DFT results

Calculations on α-YSF (space group P4/nmm) with DFT-PBEsol (remark: doubtful) yield a static εr of 15.8. With r²SCAN+D3(BJ), we obtain for BaRaPd2O6 (space group P3m1) a static εr of 15.3. Calculations on MgCd4SeTe4 (space group Imm2) with DFT-PBEsol (remark: doubtful) yield a static εr of 10.9. Calculations on Cu2ZnCdV2O8 (space group C2/m) with r²SCAN+D3(BJ)-ATM (remark: doubtful) yield a static εr of 15.6. With DFT (r2SCAN), we obtain for barium metatantalate (BaTa2O6) (space group P-31m) (+3% biaxial strain in the (11-20) plane, other dimensions held) a static εr of 18.7. In experiments on BaTa2O6 (phase not stated), the static permittivity is 22 (film). Calculations on BaCaOSe (space group P63mc) (on the lattice of BaCaOS) with DFT (r2SCAN) yield a static εr of 8.8. With DFT-PBEsol, we obtain for K3H2F (space group I4/mmm) a static εr of 7.5. With r²SCAN+D4, we obtain for CsK2AsO4 (space group I-42m) (at 10 GPa) a static εr of 7.9.